{"compound": "wurtzite GaN", "system": "Mn at the Ga position adjacent to a missing N atom (Mn_{Ga}–V_{N}), charge -1, spin 2, about C1 symmetry, nucleus: Ga with 4 N at 1.92 to 1.96 Å, 5.36 Å from the atom with the most spin", "method": "DD-PBE0 on HSE06 geometries", "remark": "may be spin-contaminated", "e²qQ/h for ⁶⁹Ga [MHz]": -5.86, "atomic spin population (Voronoi partitioning) [electrons]": -0.006}
{"compound": "beta-Ga₂O₃", "space_group": "#12", "system": "F at the O position adjacent to Li at the Ga position (F_{O}–Li_{Ga}), charge 0, spin 1/2, on the Ga site with 4 O at a mean 1.84 Å and the O site with 3 Ga at a mean 1.91 Å, about C1 symmetry, nucleus: Ga with 4 O at 1.83 to 1.86 Å, 3.33 Å from the atom with the most spin", "method": "DD-PBE0 on HSE06 geometries", "e²qQ/h for ⁶⁹Ga [MHz]": 16.0, "atomic spin population (Voronoi partitioning) [electrons]": -0.002}